Computed values

Formula & Case & Functional & Remark & Result \\
\hline
Mn(EtCp)2 adsorbed on α-cristobalite SiO2(101) with 4.9 single silanols per nm² & adsorbed without dissociation, 0.61/nm² & HSE06-D3//r2SCAN+rVV10 & the same calculation in r2SCAN+rVV10 missed its lab check & adsorption energy (negative if bound) -1.15 eV \\
an isolated pair of neutral Ti and Cs atoms & lowest electronic state found, head-on collision, by centre-of-mass energy & scalar-relativistic PBE0 & not checked against measurements & distance of closest approach (at 1000 eV) 0.615 Å; distance of closest approach (at 3000 eV) 0.4318 Å \\